Formula	Case	Functional	Remark	Result
α-cristobalite SiO2(101) surface with 4.9 single silanol groups/nm²	reaction O-AlMeCl* + H2O → O-AlMe(OH)* + HCl (co-reactant's ligand exchange; following O-H* + AlMe2Cl → O-AlMeCl* + CH4; the grafted Al is bonded to one O and one OH of the surface), slab area 1.63 nm² per cell	r2SCAN+rVV10	not checked against measurements; includes a rearrangement of the surface	adsorption energy prior to reaction (negative values indicate binding) -1.14 eV
otherwise H-covered Si(110)	reaction PH3(g) → PH2* + H* (dissociative adsorption) at two top atoms that face each other across a trough (bare Si and bare Si), 1.25 nm² cell	rev-vdW-DF2//r2SCAN+rVV10	not checked against measurements	adsorption energy prior to reaction, negative for binding -1.04 eV; reaction energy with the separated reactants as the zero of energy, to the product -2.48 eV
Ge(100)-(2×1), with one Br on each dimer atom	etch step (*Ge)2(*GeBr)GeBr + NH3(g) → (*Ge)2(*GeBr)Ge(NH2) + HBr(g) (NH3 replacing Br), 1.28 nm² cell	HSE06-D3(BJ)//r2SCAN+rVV10	not checked against measurements	pre-reaction adsorption energy (negative = favorable) -0.22 eV; reaction energy ΔE_r (free reactants → free products) 0.88 eV; relative energy of the adsorbed product state (separated reactants = 0) 0.62 eV; desorption energy E_des of the volatile product 0.26 eV